trigonal AlW₂NbN₄ (P3m1) was studied in PET-OMat-S (machine-learned potential), where its volume equals 11.9 Å³ per atom.